r²SCAN + one-dimensional multiphonon theory with HSE06 coupling gives interstitial H next to interstitial O in 4H-SiC (space group P63mc) (net spin 1 μB at charge 0 and 0 μB at charge -1, in a metastable form at charge 0) (remark: one charge is never the lowest (negative U); other routes probably dominate; such values missed their lab check badly, and real capture can be far faster) an electron capture cross section by direct multiphonon emission at 300 K for the defect in charge state 0 of 2e-21 cm².